Crystal	Space group	System	Method	Remark	Calculated bandgap energy [eV]	lab value
double perovskite Ba₂HoNbO₆	-	(110) face, film 5.9 angstroms in thickness	HSE06	-	3.5	-
Ca₄PS₂Cl	I4/mmm, No. 139	-	r2SCAN	-	1.8	-
Hf₂NbVN₄	Cm, No. 8	(010) face, film 6.2 angstroms in thickness	r2SCAN	-	0.0	-
InSbS₂Se	P2₁/m, No. 11	-	HSEsol	-	1.9	-
K₃CrH₆	Fm3̄m, No. 225	-	HLE16	-	3.4	-
MgCdZn₂O₄	I4̄m2, No. 119	(100) face, film 6.6 angstroms in thickness	PBEsol	-	0.6	-
Al₂MnWO₈	Cmmm, No. 65	-	PBEsol	-	0.4	-
Pt₃AgCu₈	C2/m, No. 12	(001) face, film 12.8 angstroms in thickness	r2SCAN+rVV10	-	0.0	-
half-Heusler ZrPdGe	F4̄3m, No. 216	(110) face, film 10.8 angstroms in thickness	HSE06	-	0.2	-
CaIrP	P2₁3, No. 198	(001) face, film 9.2 angstroms in thickness	HSE12s	-	0.0	-
CaHfZrIr₂	I4̄m2, No. 119	-	WC	-	0.0	-
ordered Zn₀.₃₇₅Cd₀.₆₂₅S	Pm, No. 6	-	PBEsol	-	1.3	-
ordered In₀.₂₅Al₀.₇₅N	R3m, No. 160	(112̄0) face, film 8.0 angstroms in thickness	HSEsol+SOC	-	2.4	-
NaReF₆	Fm3̄m, No. 225	-	r2SCAN	-	0.0	-
Y₃C	Immm, No. 71	(010) face, film 5.0 angstroms in thickness	PBEsol	-	0.0	-
BaSrRhGe	R3m	(11-20) surface, 8.6 Å film	HSE06	-	0.0	-
HgGa4Sb4Te	R3m	-	HSEsol	-	0.4	-
TlSbO₄	Cmmm, No. 65	(100) face, film 13.7 angstroms in thickness	PBEsol	-	0.0	-
Rh₄Ni	I4/mmm, No. 139	-	HSE12s	-	0.0	-
PdNb2Se6	C2/m	-	HISS	-	0.0	-
HfIr2Zn	Fm-3m	(110) surface, 8.8 Å film	r2SCAN	-	0.0	-
Cd₃Zn₂Te₃Se₂	Cm, No. 8	-	PBEsol	-	0.6	-
Sr4Li4Cu3AgO8	Pm	-	DD-r2SCANH	-	3.9	-
Hf₄Mo₃	C2/m, No. 12	-	HISS	-	0.0	-
ZnIn₂SiN₄	I4̄2m, No. 121	-	DD-r2SCANH	-	2.4	-
ScZrRuGa	P4mm, No. 99	(110) face, film 6.9 angstroms in thickness	HSE06	-	0.0	-
Na3BrI2	Immm	(010) surface, 9.4 Å film	r2SCAN	-	4.3	-
BaPtBi₃	Pmn2₁, No. 31	-	vdW-DF-C09	-	0.0	-
beta-W	-	(110) face, film 4.4 angstroms in thickness	HSE06	-	0.0	bulk W (β, Pm-3n): band gap 0 eV (a metal, no gap)
AgCu₂Al₂	P4/mbm, No. 127	-	OFR2	-	0.0	-
In₂Ga₂ZnCuO₈	Pm, No. 6	-	r2SCAN	doubtful: the gap is so narrow that the bands may be crossed or inverted	0.1	-
K₂IrO₄	C2/m, No. 12	-	HSE06	doubtful	1.2	-